## Pca2₁ Hf0.25Zr0.75O2 with 3.12% Ge on the cation sites, stress-free, one quasi-random Zr24Hf7GeO64 cell, uniform polarization reversal through the tetragonal structure
DFT-PBEsol results
remark: the same calculation in r2SCAN+rVV10 missed its lab check; real films switch at far lower fields
intrinsic coercive field from the maximum slope of the switching path, forward: 9.8 MV/cm
intrinsic coercive field from max. dE/dP along the path, backward switching: 9.2 MV/cm

## 2H-MoTe2, Sn(Mo)
DD-RSH-CAM results
remark: this charge state isn't settled
distance between Sn and its nearest neighbor Te in the -2 charge state: 2.84 Å
Sn displacement from the ideal lattice site, charge state -2: 0.20 Å

## GaAl7N8 (Cm, monoclinic), Ce(Al), an ordered alloy, on the 4b site with 4 N neighbours at a mean 1.89 Å
r²SCAN with HSE06 band edges results
remark: less sure for a partly filled d or f shell; a charge may not be stable; the host's gap may be too narrow; not checked against measurements
(0/−1) level relative to the valence band maximum: 5.21 eV
(0/−1) level's depth below the conduction band minimum: 0.02 eV

## EtOH adsorbed on bare Ge(111), with adatoms and rest atoms (2×2), coverage 0.60 per nm², intact
HSE06-D3//r²SCAN+rVV10 results
remark: the same calculation in r2SCAN+rVV10 missed its lab check
adsorption energy, negative when adsorption is favourable: -0.48 eV

## pristine NiAl(110), ordered monolayer of the phosphonic acid C8H19O3P (R-PO(OH)2 → RPO3H* + ½ H2, R = octyl), 4.33 molecules per nm², 1 per cell
rev-vdW-DF2 results
remark: this kind of calculation missed its lab check
film thickness from the topmost atom of the uncoated substrate to the topmost atom of the monolayer, ignoring hydrogen: 11.5 Å

## non-crystalline InGaZnO4 formed by cooling at 3 kelvin per picosecond, O atom (bonded to 1 In and 2 Ga; 2.78 Å from the defect) at an O vacancy with one H 2.2 Å away (charge -1; as H on metal; the missing O was bonded to 1 In, 1 Ga and 2 Zn; the metals nearest to the vacant site are Ga at 1.7 Å, Zn at 1.8 Å, Zn at 2.3 Å, In at 2.4 Å and Zn at 2.9 Å)
LAK on r²SCAN geometries results
remark: such values missed their lab check; a learned potential made the glass; metals trap two of the electrons, and in HSE06 such forms are almost never as stable as charge +1
¹⁷O C_Q: 3.99 MHz

## amorphous In-Ga-Zn oxide (In:Ga:Zn = 2:3:1), O atom (bonded to 3 In at 2.05 to 2.10 Å), defect-free, quenched sample 3
HSE06 on r²SCAN geometries results
remark: such values missed their lab check; a learned potential made the glass
¹⁷O C_Q: 6.09 MHz

## PbZrO3 (Pbam), interstitial C
DFT-HSE06 results
remark: a lower state may be missing; the host's gap is unsure; this method missed its lab check
(+4/−2) level relative to the valence band maximum: 2.58 eV
(+4/−2) level's depth below the conduction band minimum: 1.35 eV